First-principles data

1. Gd1 La1 O2 (R$\bar{3}$m), temperature: 300, grain: 50, mass of: O, mass: 40.0: Boltzmann equation in r2SCAN, with O's mass set to 40 (remark: without scattering by electrons or spins; metallic, and in good metals electrons carry most of the heat; the lattice part leaves out scattering by electrons, so may be too high) Tr(κ$_{ph}$)/3 at room temperature from the phonon Boltzmann equation at the r2SCAN level, with one atomic species assigned a different mass 12.20 W/(m·K), phonon thermal conductivity κ$_{ph}$ in the highest-κ direction at room temperature, from the Boltzmann equation with r2SCAN and a modified mass for one element 13.55 W/(m·K), lattice thermal conductivity along the least conductive direction at room temperature (BTE, r2SCAN, one element's atomic mass modified) 9.50 W/(m·K), lattice thermal conductivity anisotropy κ$_{max}$/κ$_{min}$ at room temperature with one element's mass changed (BTE, r2SCAN) 1.43, mean phonon thermal conductivity of the isotopically pure crystal at room temperature from the Boltzmann transport equation in r2SCAN, with the mass of one element altered 12.32 W/(m·K), lattice thermal conductivity along the a axis at room temperature from the Boltzmann transport equation in r2SCAN with the atomic mass of one element changed 13.55 W/(m·K)
2. Ge1 O5 Sn1 Sr1 (C2/c), wavelength: 589: HSE06 with independent particles, at long wavelengths independent-particle refractive index n(λ → ∞) from the HSE06 band structure 1.77, static birefringence Δn (HSE06, IPA) 0.035